Computed values

Crystal & Space group & Theory & Calculated E$_{g}$ [eV] \\
\hline
K$_{3}$P & P6/mmm, hexagonal & PBEsol & 0.00 \\